First-principles data

DFT-PBE run on low cristobalite (SiO2) finished: energy relative to the P6322 structure = -2.64 meV/atom